{"compound": "Zr₅Ge₄", "space_group": "P6₃/mcm, no. 193", "system": "tantalum substituting for zirconium (7-fold site), 1 in 20", "method": "vdW-DF3-opt2", "N(E) within ~0.4 eV of EF [states/eV per atom]": 0.487}
{"compound": "MnFe₅Ge₃", "space_group": "P-31m, no. 162", "system": "molybdenum substituting for manganese (8-fold site), 1 in 4", "method": "DFT-r2SCAN", "remark": "doubtful", "substitutional energy [eV]": 0.1}
{"compound": "silver hexafluorotitanate", "space_group": "P-31m, no. 162", "system": "manganese substituting for silver, 1 in 6", "method": "DFT-r2SCAN", "calculated maximum gap around the Fermi energy [eV]": 1.931, "calculated energy gap between occupied and unoccupied states [eV]": 0.000}
{"compound": "Pd₃Se₄", "space_group": "C2/m, no. 12", "method": "PET-OMAD-S (machine-learned potential)", "minimum optical phonon frequency ω_min at the Γ point (imaginary modes negative) [cm^-1]": 66.77}
{"compound": "CaLa₂SbN", "space_group": "P4/mmm, no. 123", "system": "neutral calcium vacancy, 30-atom cell", "method": "DFT (LDA)", "N(E) within ~0.4 eV of EF [states/eV per atom]": 0.572}
{"compound": "Mg₃RhPt₂", "space_group": "P-3m1, no. 164", "method": "optPBE-vdW", "N(E) within ~0.4 eV of EF [states/eV per atom]": 0.244}
{"compound": "V2IrRh5", "space_group": "Amm2", "method": "DFT-HSE06", "polycrystalline transverse sound velocity [km s⁻¹]": 3.518, "Debye characteristic temperature from elastic data [K]": 493.6}
{"compound": "Ta₃CN₂", "space_group": "P-6m2, no. 187", "method": "DFT-r2SCAN", "lattice parameter a [Å]": 2.972, "unit cell dimension c [Å]": 17.25}
{"compound": "Be2Zn2TeS3", "space_group": "Cm", "method": "DFT-HSE06", "calculated band-gap energy [eV]": 2.1}
{"compound": "BSi₂P", "space_group": "I-42d, no. 122", "method": "DFT-r2SCAN", "orientationally averaged effective hole mass (harmonic average) [mₑ]": 0.284}
{"compound": "Co₂PtSi₂", "space_group": "P4/mbm, no. 127", "method": "MACE-MPA-0 (machine-learned potential)", "E_form [eV atom⁻¹]": -0.5}
{"compound": "η2-AlCu", "space_group": "C2/m", "system": "neutral Al vacancy (next to 6 Al and 6 Cu), 30-atom cell", "method": "DFT-r2SCAN", "average nearest-neighbor outward relaxation at the defect site [Å]": -0.050, "largest atomic shift in the host crystal [Å]": 0.132}
{"compound": "TiTaMoCo", "space_group": "F-43m", "system": "(110) surface, 6.5 Å film", "method": "DFT-r2SCAN", "remark": "doubtful", "N(E) within ~0.2 eV of EF [states/eV per atom]": 0.969}
{"compound": "(100)-oriented CuZn₂Al surface", "space_group": "Pmmn, no. 59", "system": "6.4 Å film", "method": "DFT-r2SCAN", "remark": "doubtful", "work function [eV]": 4.6}
{"compound": "RhNiP", "space_group": "P-62m", "system": "(10-10) surface, 5.1 Å film", "method": "DFT-r2SCAN", "N(E) within ~0.2 eV of EF [states/eV per atom]": 0.663}
{"compound": "(100)-oriented BaIrRhB₂ surface", "space_group": "I-4m2, no. 119", "system": "3.9 Å film", "method": "MS-B86bl", "remark": "doubtful", "N(E) within ~0.2 eV of EF [states/eV per atom]": 0.553}
{"compound": "WMoS2Se2", "space_group": "P3m1", "system": "Sb substituting for Se (next to 3 W), 12.5% Sb", "method": "DFT-PBEsol", "remark": "doubtful: the moment doesn't fit the electron count, so bands are partly filled on this k-mesh", "total spin moment per cell [μ_B]": 0.844, "maximum local spin moment [μ_B]": 0.084}
{"compound": "corundum-type V2O3", "space_group": "R-3c", "system": "In substituting for V, 1 in 16", "method": "DFT-HSE06", "total spin moment per cell [μ_B]": 30, "maximum local spin moment [μ_B]": 1.694}
{"compound": "Ca3Cu7MgZn", "space_group": "R3m", "method": "MACE-MPA-0 (machine-learned potential)", "polycrystalline transverse sound velocity [km s⁻¹]": 2.152, "Debye characteristic temperature from elastic data [K]": 276.6}
{"compound": "Ta4Mo", "space_group": "R-3m", "method": "DFT-HSE06", "remark": "doubtful: it includes the strain energy of another functional's geometry", "E_form [eV atom⁻¹]": -0.1}
{"compound": "Cs₄HClBr₂", "space_group": "P2/m, no. 10", "system": "sulfur substituting for bromine (site 2 of 2), 1 in 8", "method": "r2SCAN+D4", "substitutional energy [eV]": 3.1}
{"compound": "Ca₂Ir₃Rh", "space_group": "R-3m, no. 166", "method": "DFT-PBEsol", "volume [Å³ per atom]": 17}
{"compound": "CdAs2", "space_group": "I4122", "system": "In substituting for As, 1 in 16", "method": "SCAN+rVV10", "remark": "doubtful: it includes the strain energy of another functional's geometry", "substitutional energy [eV]": 1.6}
{"compound": "Rb₂PdF₂Cl₂", "space_group": "Pmm2, no. 25", "system": "neutral chlorine vacancy, 28-atom cell, from the pure elements", "method": "DFT-r2SCAN", "ΔEf [eV]": 2.5}